Compound; Space group; Theory; Calculated least direct gap [eV]
trigonal H6LuSrTc; P3m1; HSE06; 2.09
orthorhombic Br2F2K2Pd; Cmmm; r2SCAN; 1.28